Calculated properties

formula & symmetry & system & theory & remark & result & experimental value \\
\hline
Mg14ZnGa & P-6m2 & neutral Zn_Mg center (next to 1 Ga, 10 Mg and 1 Zn), periodic cell with 48 atoms & r2SCAN meta-GGA & - & DOS within ~0.4 eV of EF 0.342 states/eV per atom & - \\
FeNi3Ga12 & Amm2 & - & DFT-LDA & - & DOS within ~0.4 eV of EF 0.371 states/eV per atom & - \\
rock-salt manganese mononitride & Fm-3m & Ag_Mn center, substituted fraction x = 1/16 & HSE06 hybrid DFT & not the ground state & DOS within ~0.4 eV of EF 0.199 states/eV per atom; DOS spin polarization near EF 98.78 %; cell spin magnetic moment 58 μB; maximum site-projected spin moment 3.876 μB & - \\
GaAl3N2As2 & Pm & neutral v_N center (next to 4 Al), periodic cell with 32 atoms & DFT-LDA & - & DOS within ~0.4 eV of EF 0.118 states/eV per atom & - \\
ZrIr2Cu & P4/mmm & neutral Cu vacancy, 32-atom cell & HISS & - & DOS within ~0.4 eV of EF 0.556 states/eV per atom & - \\
La2ZnO2 & I4/mmm & neutral Zn vacancy, 25-atom cell & SOGGA11 & - & DOS within ~0.4 eV of EF 0.583 states/eV per atom & - \\
MgTiPdIn & P4mm & neutral v_Mg center, periodic cell with 32 atoms & r2SCAN meta-GGA & - & DOS within ~0.4 eV of EF 0.736 states/eV per atom & - \\
CaPt4Al6 & P-6m2 & Hg_Al center (5-fold site), substituted fraction x = 1/18 & HSE06 hybrid DFT & - & DOS within ~0.4 eV of EF 0.290 states/eV per atom & - \\
Yb5Cu2Cd & Fmmm & - & DFT (PBEsol) & doubtful & DOS within ~0.4 eV of EF 6.057 states/eV per atom & - \\
Sr2PdGa10 & I4/mmm & - & DFT (PBEsol) & doubtful: it relaxed to a cell whose proportions differ from the given one's by over 8% & DOS within ~0.4 eV of EF 0.276 states/eV per atom & - \\
HfZrBiSb & P-3m1 & Ge_Sb center (next to 6 Zr), substituted fraction x = 1/8 & DFT (PBEsol) & - & DOS within ~0.4 eV of EF 0.390 states/eV per atom & - \\
Co2AlSi2 & P-3m1 & Be_Si center, doped with 25% beryllium & DFT (PBEsol) & - & DOS within ~0.4 eV of EF 0.593 states/eV per atom & - \\
La8Sn5P & I-4 & Pb_Sn center (site 1 of 2), substituted fraction x = 1/10 & mBEEF & - & DOS within ~0.4 eV of EF 0.694 states/eV per atom & - \\
Ta2MoN3 & P-6m2 & neutral v_Mo center, periodic cell with 24 atoms & HSE06 hybrid DFT & - & DOS within ~0.4 eV of EF 0.220 states/eV per atom & - \\
TaWMo2 & Imm2 & neutral W_Mo center (next to 2 Mo, 4 Ta and 2 W), periodic cell with 36 atoms & HSE06 hybrid DFT & - & DOS within ~0.4 eV of EF 0.357 states/eV per atom & - \\
ScTiAl6 & P4/mmm & neutral Al vacancy (next to 8 Al, 2 Sc and 2 Ti), 32-atom cell & r2SCAN meta-GGA & - & DOS within ~0.4 eV of EF 0.352 states/eV per atom & - \\
NbMnAu2 & P4/mmm & neutral Au_Mn center, periodic cell with 32 atoms & HISS & - & DOS within ~0.4 eV of EF 0.447 states/eV per atom; DOS spin polarization near EF 1.90 %; cell spin magnetic moment 4.572 μB; maximum site-projected spin moment 4.543 μB & - \\
RuIrO4 & Cmmm & - & r2SCAN meta-GGA & - & DOS within ~0.4 eV of EF 0.456 states/eV per atom & - \\
NiAgCu2In8 & C222 & Cd substituting for Cu (next to 8 In and 2 Ni), 1 in 6 & DFT (PBEsol) & - & DOS within ~0.4 eV of EF 0.389 states/eV per atom & - \\
Ru2B3 & P63/mmc & Ga substituting for B (6-fold site), 1 in 24 & SCAN+rVV10 & - & DOS within ~0.4 eV of EF 0.224 states/eV per atom & - \\
LaAg8Zn4 & C2/m & - & r2SCAN meta-GGA & - & DOS within ~0.4 eV of EF 0.392 states/eV per atom & - \\
Au & Fm-3m & - & r2SCAN meta-GGA & - & DOS within ~0.4 eV of EF 0.304 states/eV per atom; c44 26.00 GPa & C44 42 GPa (fcc, 298 K) \\
Pt7Pd & Fm-3m & Ag_Pt center (next to 12 Pt), substituted fraction x = 1/28 & DFT (PBEsol) & - & DOS within ~0.4 eV of EF 1.491 states/eV per atom & - \\
AgCu2TiS4 & I-42m & Se substituting for S, 1 in 16 & optPBE-vdW & - & DOS within ~0.4 eV of EF 0.650 states/eV per atom & - \\
YGaAl2 & P4/mmm & neutral Al vacancy, 32-atom cell & DFT (PBEsol) & - & DOS within ~0.4 eV of EF 0.337 states/eV per atom & - \\
SrPdP & I41md & - & HSE06 hybrid DFT & - & DOS within ~0.4 eV of EF 0.355 states/eV per atom & - \\
NbMoCo5Al & Amm2 & - & r2SCAN+rVV10 & - & DOS within ~0.4 eV of EF 0.807 states/eV per atom & - \\
B2 PdCu & Pm-3m & Cr_Cu center, substituted fraction x = 1/16 & r2SCAN+rVV10 & doubtful & DOS within ~0.4 eV of EF 0.667 states/eV per atom & - \\
Ba3NbFe2O9 & P-3m1 & Co_Fe center, substituted fraction x = 1/4 & r2SCAN meta-GGA & doubtful & DOS within ~0.4 eV of EF 0.122 states/eV per atom; DOS spin polarization near EF 24.32 %; cell spin magnetic moment 15 μB & - \\
Ti6NbBi & Amm2 & Ag_Bi center, substituted fraction x = 1/4 & DFT (PBEsol) & - & DOS within ~0.4 eV of EF 1.292 states/eV per atom & - \\
MgRh6Si4 & P-6m2 & neutral Rh vacancy (4-fold site), 33-atom cell & HSE06 hybrid DFT & - & DOS within ~0.4 eV of EF 0.246 states/eV per atom & - \\
TaS2 & R-3m & Zn substituting for Ta, 1 in 8 & DFT (PBEsol) & - & DOS within ~0.4 eV of EF 0.386 states/eV per atom & - \\